DFT results

crystal & space group & method & formation enthalpy [eV atom⁻¹] \\
\hline
orthorhombic AlZnON & Pmc2$_1$ & HSE06 hybrid DFT & -1.58 \\